DFT-r2SCAN gives IrBa₄O₆ (#167) a F_vib including zero-point energy at 50 K of 44 meV per atom, a F_vib including zero-point energy at 100 K of 41 meV per atom, a F_vib including zero-point energy at 200 K of 25 meV per atom, a F_vib including zero-point energy at 298 K of 0.0 meV per atom, a F_vib including zero-point energy at 600 K of -117 meV per atom and a F_vib including zero-point energy at 1000 K of -330 meV per atom.